HgCd2S2Se (11-20) (#156), 4.2 Å film / HSE / electron affinity: 3.6 eV
Al4P3As (#160), neutral aluminum antisite on the phosphorus site (Al(P)) (site 1 of 3), 32-atom cell / GGA-PBE / mean outward shift of the defect site's first shell of neighbours: 0.151 Å / largest shift of a host atom: 0.212 Å
huanzalaite (magnesium tungstate), (010) slab, 5.8 Å film / r²SCAN / surface energy: 0.6 J/m2
SnGe4SiN8 (#12) / PBE+D3(BJ) / calculated widest gap near the Fermi level: 1.529 eV / calculated gap between filled and empty levels: 1.529 eV